Computed values

With the study of a defect (r2SCAN, against HSE06's band edges), we obtain for N at the O position in orthorhombic barium metasilicate a defect formation energy for a midgap Fermi level, minimized over the allowed atomic chemical potentials of 1.54 eV.